Calculated properties

## YSc$_5$Ni$_2$Zn$_4$ (C2/m)
DFT (PBEsol) results
density of states within about 0.4 eV of the Fermi level: 0.728 states/eV per atom
shear modulus (Hill average): 41.20 GPa
Young's modulus (Hill average): 107.1 GPa
highest zone-centre vibration of the computed cell: 251.8 cm⁻¹
energy of mixing from Sc3NiZn2 and Y3NiZn2 in the Cmmm structure: 8.723 meV/atom
Poisson's ratio (Hill average): 0.300

## LaTiAlGe2 (I-4m2), neutral Ti vacancy, 25-atom cell
HSE06 hybrid DFT results
density of states within about 0.4 eV of the Fermi level: 0.466 states/eV per atom

## Ag$_3$ZnIn$_3$ (P6$_3$/mmc), Li substituting for Zn, 1 in 4
r2SCAN meta-GGA results
remark: doubtful
density of states within about 0.4 eV of the Fermi level: 0.313 states/eV per atom

## La$_6$SiP$_2$Se$_3$ (C2/m), neutral Si-on-Se antisite defect (site 1 of 2), 36-atom cell
r2SCAN meta-GGA results
density of states within about 0.4 eV of the Fermi level: 0.298 states/eV per atom

## Cu4Zn8Sn (C2/m)
DFT-LDA results
density of states within about 0.4 eV of the Fermi level: 0.288 states/eV per atom

## Hf$_2$Mn$_3$Ga (R$\bar{3}$m), neutral Hf-on-Mn antisite defect, 24-atom cell
DFT (PBEsol) results
density of states within about 0.4 eV of the Fermi level: 0.959 states/eV per atom

## MoNb$_2$W$_5$ (Cmcm)
DFT (PBEsol) results
density of states within about 0.4 eV of the Fermi level: 0.438 states/eV per atom

## Hf$_3$Nb$_3$B$_4$ (Amm2)
mBEEF results
density of states within about 0.4 eV of the Fermi level: 0.565 states/eV per atom
energy of mixing from Nb3B2 and Hf3B2 in the P4/mbm structure: -13.22 meV/atom

## TaMoN (P4/nmm), Au substituting for Mo, 1 in 8
r2SCAN meta-GGA results
density of states within about 0.4 eV of the Fermi level: 0.352 states/eV per atom

## Sr$_2$PtCu$_3$As$_4$ (P$\bar{4}$m2), Pb substituting for As (site 2 of 3), 25% Pb
HSE06 hybrid DFT results
density of states within about 0.4 eV of the Fermi level: 0.279 states/eV per atom

## TaMo$_2$S$_6$, neutral S-site vacancy (next to 2 Mo and 1 Ta) in a sheet, 27-atom cell
HISS results
density of states within about 0.4 eV of the Fermi level: 0.151 states/eV per atom

## Co2Si (Pnma)
HSE06 hybrid DFT results
density of states within about 0.4 eV of the Fermi level: 0.335 states/eV per atom
spin polarisation near the Fermi level: -28.33 %
largest spin moment on one atom: 1.420 μB

## Ba$_2$UCoS$_6$ (Fm$\bar{3}$m)
HSE06 hybrid DFT results
density of states within about 0.4 eV of the Fermi level: 0.009 states/eV per atom
largest spin moment on one atom: 1.064 μB

## Nb$_4$Mo$_3$Ru$_7$ (P2/m), W substituting for Mo (8-fold site), 1 in 6
r2SCAN meta-GGA results
density of states within about 0.4 eV of the Fermi level: 0.611 states/eV per atom

## Sc4GaN3 (P63/mmc)
OFR2 results
density of states within about 0.4 eV of the Fermi level: 0.226 states/eV per atom

## antiperovskite Sc3InN (Pm-3m)
r2SCAN meta-GGA results
density of states within about 0.4 eV of the Fermi level: 0.458 states/eV per atom